Simulation summary

C40 CrSi2 by PBE => electron effective mass 0.84 m_e [observed: electron mass 7 m_e (C40, density-of-states, approximate)]